1. RuPd2NiGe2 [P-4m2], (001) surface, 6.5 Å film: DFT-LDA (remark: doubtful: it includes the strain energy of another functional's geometry) surface energy 1.56 J m-2
2. Pb3SSeTe (11-20) [P3m1, #156], 8.7 Å film: PET-OMAD-S (machine-learned potential) surface energy 0.32 J m-2
3. PtZrP2F2 [Pm, #6], 2D slab, 2 layers: DFT-LDA (remark: doubtful) WF 4.97 eV
4. Al2GaP2As (010) [Imm2, #44], 3.9 Å film: DFT (r2SCAN) CBM depth below vacuum 3.50 eV
5. W3ZrHf2N6 [P-6, #174]: LAK N(E) within ~0.4 eV of E_F 0.095 states/eV per atom
6. CdI2-type MgI2 [P-3m1], sheet, 4 layers: PBE+D3(BJ) IP 6.32 eV
7. AlBNP [P-6m2, #187], Ti atom occupying an Al lattice site, under +1.5% of biaxial strain in the (0001) plane (on the ordered crystal's own axes), 12.5% Ti: HSEsol (remark: doubtful: the moment doesn't fit the electron count, so bands are partly filled on this k-mesh) theoretical width of the largest electronic gap close to E_F 1.099 eV, theoretical HOMO-LUMO energy gap ΔE_HL 0.000 eV, net magnetic moment of the simulation cell (spin only) 0.506 Bohr magnetons, largest on-site spin moment 0.034 Bohr magnetons
8. Ge3Si7 [Cm, #8], neutral interstitial Ge, 30-atom cell: DFT (PBEsol) maximum change in position of a host atom 1.462 Å